Calculated properties

(Sr, O) pair in the Al18Ga18N36 host / HSE06 multiphonon capture (equal parabolas, linear coupling) plus radiative capture / log10 of the hole capture coefficient -7.12 cm³/s